First-principles data

Crystal, Symmetry, Case, Functional, Remark, Result
cubic CdSc2Se4, "Fd-3m, cubic", interstitial H atom, hybrid DFT (HSE06), -, charge-state transition level (1+/0) referenced to the VBM 1.34 eV; charge-state transition level (1+/0) under the CBM 0.01 eV
rhombohedral RhTe6I3, "R-3c, rhombohedral", Rh vacancy defect, r²SCAN+rVV10 with HSE06 band edges, further charges may be stable, charge-state transition level (1+/1-) referenced to the VBM 0.80 eV; charge-state transition level (1+/1-) under the CBM 0.62 eV
wurtzite-derived Mg2SbN3, -, Mg-site vanadium, hybrid DFT (HSE06), further charges may be stable, charge-state transition level (3+/2+) referenced to the VBM 0.18 eV; charge-state transition level (3+/2+) under the CBM 2.53 eV; charge-state transition level (2+/1+) referenced to the VBM 1.16 eV; charge-state transition level (2+/1+) under the CBM 1.54 eV
α-Al2O3, "R-3c, rhombohedral", complex formed by Al-site Ti and an interstitial H atom, hybrid DFT (HSE06), -, charge-state transition level (1-/2-) referenced to the VBM 7.15 eV; charge-state transition level (1-/2-) under the CBM 0.95 eV
BaCu2SnS4, P3121, "N on S's site, site 6c at 0.11 0.77 0.5", hybrid DFT (HSE06), -, charge-state transition level (0/1-) referenced to the VBM 0.57 eV; charge-state transition level (0/1-) under the CBM 1.03 eV
orthorhombic ordered Mg0.5Zn0.5Se, "Pmn2_1, orthorhombic", Mg-site Co, r²SCAN+rVV10 with HSE06 band edges, -, charge-state transition level (1+/0) referenced to the VBM 0.18 eV; charge-state transition level (1+/0) under the CBM 2.83 eV; charge-state transition level (0/1-) referenced to the VBM 2.69 eV; charge-state transition level (0/1-) under the CBM 0.32 eV
rhombohedral Cs2LiAl3F12, "R-3m, rhombohedral", "F vacancy defect, Wyckoff site 18h, x = 0.14, y = 0.86, z = 0.93", hybrid DFT (HSE06), -, charge-state transition level (1+/0) referenced to the VBM 7.47 eV; charge-state transition level (1+/0) under the CBM 2.15 eV; charge-state transition level (0/1-) referenced to the VBM 8.25 eV; charge-state transition level (0/1-) under the CBM 1.36 eV
orthorhombic Si2N2O, "Cmc2_1, orthorhombic", complex formed by Si-site B and Si-site P, PBE0, -, charge-state transition level (1+/0) referenced to the VBM 0.64 eV; charge-state transition level (0/2-) referenced to the VBM 5.67 eV
gamma-Mg2GeO4, -, O vacancy defect, r²SCAN with HSE06 band edges, further charges may be stable, charge-state transition level (2+/1+) referenced to the VBM 2.12 eV; charge-state transition level (2+/1+) under the CBM 3.10 eV; charge-state transition level (1+/0) referenced to the VBM 2.55 eV; charge-state transition level (1+/0) under the CBM 2.67 eV
Sn2O(SO4), P-421c, "N on O's site, site 8e at 0.17 0.19 0.65", hybrid DFT (HSE06), -, charge-state transition level (1+/1-) referenced to the VBM 1.16 eV; charge-state transition level (1+/1-) under the CBM 3.43 eV
monoclinic Ta2O3(TeO3)2, "P2_1/c, monoclinic", "Ta antisite on the Te site, Wyck. 4e, frac. coords [0.46, 0.06, 0.83]", hybrid DFT (HSE06), -, charge-state transition level (1+/0) referenced to the VBM 3.19 eV; charge-state transition level (1+/0) under the CBM 1.48 eV; charge-state transition level (2-/3-) referenced to the VBM 4.08 eV; charge-state transition level (2-/3-) under the CBM 0.60 eV
K7BaY2B15O30, R32, "Be on B's site, site 9d at 0.75 0 0", hybrid DFT (HSE06), further charges may be stable, charge-state transition level (0/1-) referenced to the VBM 1.40 eV; charge-state transition level (0/1-) under the CBM 4.78 eV